First-principles data

r2SCAN run on polar orthorhombic (Pca21) HfO₂ with Ti on 6.25% of the cation sites, (111)-oriented film at +1% epitaxial strain, biaxial, one Hf₃₀Ti₂O₆₄ special quasirandom structure, uniform switching through the t-phase (remark: not checked against measurements; the tetragonal structure is distorted) finished: switching barrier = 72.0 meV per formula unit, energy of the reversed state relative to the start, with the dopants left in place = 4.5 meV per formula unit, spontaneous polarization (half the charge switched along c) = 47.9 μC/cm²
ωB97M-V/SMD//B3LYP-D4 run on intermediate in the aqueous cleavage of the Si-N bond of Si(NH2)3-N(SiH3)2 (a cluster model of silicon nitride) by F⁻, 3 further explicit waters, etchant at 1 mol/L, associative path; at this point: adduct finished: Si-N Wiberg bond order (bond to the leaving group) = 0.66, intrinsic atomic orbital charge on the central Si = 1.74 e, intrinsic atomic orbital charge on the leaving N = -1.32 e, Si-F Wiberg bond order (new bond) = 0.39